DFT results

hybrid DFT (HSE06) predicts that LiVP2Se6 [C2, No. 5] has a theoretical layer band gap of 1.71 eV.